DFT results

GaAlN₂(112̄0) surface [P3m1], 6.3 Å slab
functional: vdW-DF
remark: doubtful: it includes the strain energy of another functional's geometry
surface energy: 2.12 J/m2

Ti₂MoAl(110) surface [Fm3̄m], 11.1 Å slab
functional: LDA
surface energy: 2.43 J/m2

Pb₃Cd₂Se₅(010) surface [C2/m], 12.0 Å slab
functional: LDA
remark: doubtful: it includes the strain energy of another functional's geometry
surface energy: 0.34 J/m2

TiMoSi₂(010) surface [P2₁/m], 9.9 Å slab
functional: vdW-DF-cx
remark: doubtful: it includes the strain energy of another functional's geometry
surface energy: 2.40 J/m2

W₂MoSi₆(100) surface [Fmmm], 4.5 Å slab
functional: WC
remark: doubtful: it includes the strain energy of another functional's geometry
surface energy: 2.53 J/m2

beta-tin(110) surface [I4₁/amd], 8.4 Å slab
functional: PBE
surface energy: 0.51 J/m2
measured: Sn (I41/amd): mean surface energy 0.673 J/m² (at melting point, in vacuum, zero creep)

silicon dicarbide(112̄0) surface [P3̄m1], 7.3 Å slab
functional: RPBE
remark: doubtful: it includes the strain energy of another functional's geometry
surface energy: 1.52 J/m2

Ga₃Al₂P₅(112̄0) surface [R3m], 5.8 Å slab
functional: PBE
surface energy: 0.85 J/m2

zinc-blende cobalt mononitride(110) surface, 4.5 Å slab
functional: PBE
surface energy: 1.18 J/m2

Au₅CuSn₆(101̄0) surface [P3̄m1], 11.2 Å slab
functional: vdW-DF-C09
remark: doubtful: it includes the strain energy of another functional's geometry
surface energy: 1.06 J/m2

CoNiSi₄(001) surface [C2/m], 12.9 Å slab
functional: PBEsol
surface energy: 2.02 J/m2

CoNiGeSi(001) surface [P2₁], 13.8 Å slab
functional: PBE
surface energy: 0.95 J/m2

distrontium cuprate(010) surface [Immm], 8.0 Å slab
functional: PBEsol
surface energy: 1.21 J/m2

palladium(111) surface, 6.8 Å slab
functional: PBEsol
remark: doubtful: it includes the strain energy of another functional's geometry
surface energy: 1.76 J/m2
measured: Pd (fcc, Fm-3m): mean surface energy 2.1 J/m²

barium diselenide(010) surface [C2/c], 7.2 Å slab
functional: r2SCAN+D3(BJ)
surface energy: 0.72 J/m2

AgCu(112̄0) surface [P3m1], 4.1 Å slab
functional: PBEsol
surface energy: 1.34 J/m2

θ-Al₂Cu(101) surface, 7.5 Å slab
functional: LDA
remark: doubtful: it includes the strain energy of another functional's geometry
surface energy: 1.34 J/m2

FeB-type hafnium monosilicide(100) surface, 6.9 Å slab
functional: optB88-vdW
surface energy: 2.58 J/m2

Ti2CS [P63/mmc], (11-20) surface, 4.7 Å film
functional: PET-OMat-S (machine-learned potential)
surface energy: 2.15 J/m2

CuPt-ordered InGaP2 [R3m], (11-20) surface, 6.0 Å film
functional: PET-MAD-S 1.6 (machine-learned potential)
surface energy: 0.79 J/m2

RuRh(100) surface [C2], 12.6 Å slab
functional: LDA
remark: doubtful: it includes the strain energy of another functional's geometry
surface energy: 3.37 J/m2

cubic cadmium fluoride(111) surface, 9.3 Å slab
functional: revTPSS
remark: doubtful: it includes the strain energy of another functional's geometry
surface energy: 0.32 J/m2

Ti₂SiGe(112̄0) surface [P6̄m2], 7.0 Å slab
functional: SCAN
remark: doubtful: it includes the strain energy of another functional's geometry
surface energy: 1.81 J/m2

Zr₂TaC₂N(001) surface [I4/mmm], 6.8 Å slab
functional: LDA
remark: doubtful: it includes the strain energy of another functional's geometry
surface energy: 2.05 J/m2